- Al5BN6 (P31m): DFT (PBEsol) average volume per atom 9.6 Å3/atom